DFT results

SrTe2 [#62], neutral missing Te atom (v_Te) (8-fold site), 24-atom host supercell
functional: r²SCAN
remark: doubtful: the cells may differ in a second way, such as a distortion that only some of them made, so their differences needn't come from the stated change
calculated largest Eg near the Fermi energy: 1.075 eV
calculated occupied-unoccupied gap: 1.075 eV

cubic perovskite SrTiO3
functional: sX-LDA
calculated largest Eg near the Fermi energy: 3.307 eV
calculated occupied-unoccupied gap: 3.307 eV
experimental value: band gap 3.1 eV (cubic perovskite)

NaBaAgSnSe4 [#82], Sr atom occupying a Na lattice site (Sr_Na), 1/4 substitution
functional: HSE
remark: doubtful: a missing or small moment may come from starting with too little spin, or none
calculated largest Eg near the Fermi energy: 1.486 eV
calculated occupied-unoccupied gap: 0.000 eV

RbLiCl2 [Cmcm]
functional: evGW@r2SCAN
calculated largest Eg near the Fermi energy: 8.695 eV
calculated occupied-unoccupied gap: 8.695 eV

HfSnPtS6 [#156]
functional: N12-SX
calculated largest Eg near the Fermi energy: 1.586 eV
calculated occupied-unoccupied gap: 1.586 eV

AlBP2 [#31], neutral missing Al atom (v_Al), 32-atom host supercell
functional: HSE
calculated largest Eg near the Fermi energy: 0.658 eV
calculated occupied-unoccupied gap: 0.658 eV
total magnetic moment per cell: 1 μ_B
maximum site-projected spin moment: 0.293 μ_B

LiCrP2O7 [P21], neutral Li vacancy, 44-atom cell
functional: HSE
calculated largest Eg near the Fermi energy: 2.961 eV
calculated occupied-unoccupied gap: 0.479 eV
total magnetic moment per cell: 11 μ_B
maximum site-projected spin moment: 2.851 μ_B

Ga2SiS [#122], Ge atom occupying a Ga lattice site (Ge_Ga), 1/20 substitution
functional: HISS
remark: doubtful
calculated largest Eg near the Fermi energy: 0.909 eV

Ge5Si [#157]
functional: r²SCAN
calculated largest Eg near the Fermi energy: 0.270 eV
calculated occupied-unoccupied gap: 0.270 eV

Sr3WO6 [#14], Mg atom occupying a Sr lattice site (Mg_Sr) (8-fold site), 8.33% Mg doping
functional: DD-RSH-CAM
calculated largest Eg near the Fermi energy: 6.110 eV
calculated occupied-unoccupied gap: 6.110 eV

Cd5HgSe3Te3 [#156], neutral missing Te atom (v_Te) (site 2 of 3), 36-atom host supercell
functional: HSEsol
calculated largest Eg near the Fermi energy: 0.970 eV
calculated occupied-unoccupied gap: 0.970 eV

weberite-type Na2NiGaF7, Pb atom occupying a Na lattice site (Pb_Na) (site 1 of 2), 1/8 substitution
functional: N12
remark: not the ground state
calculated largest Eg near the Fermi energy: 1.353 eV
calculated occupied-unoccupied gap: 0.000 eV